Simulation summary

Within TM, Pd at the Ca position (Pd(Ca)) in powellite (MoCaO₄) (1 in 4) (remark: doubtful: it includes the strain energy of another functional's geometry) is found to have a substitution energy of 8.30 eV.

orthorhombic Cu₆PdNiRu₂Co₄ (Amm2) was studied in r2SCAN, where its mean distance from Pd to its 12 nearest neighbours equals 2.575 Å.

A neutral Ni vacancy in MoRu2Ni (P4/mmm) (32-atom cell) was studied in HSEsol, where its density of states within about 0.4 eV of the Fermi level equals 0.546 states/eV per atom.

A (101̄0) surface slab of Bi₂PdCa₆ (about 7 Å thick (on the ordered crystal's own axes), with Sr for the outermost Ca) was studied in HSE06, where its work function equals 2.71 eV.